Calculated properties

PBEsol gives wolframite-type ScTaO4 (space group P2/c) (+1.6% biaxial strain in the (100) plane, other dimensions held) a theoretical minimum direct band gap of 3.994 eV.

optB86b-vdW predicts that YInAlN3 (space group P21) (+2.4% shear strain between [100] and [010]) has a theoretical minimum direct band gap of 2.232 eV.